compound	symmetry	functional	remark	mixing energy relative to Sr3ZrTi2O9 and Sr3ZrHf2O9 in the Cmmm structure [meV per atom]
Sr3ZrHfTiO9	Amm2	LDA	doubtful: the cell and its end members may not have kept one structure	-1.831